half-Heusler TiNiSi | DFT (PBEsol) | electron effective mass: 0.85 m_e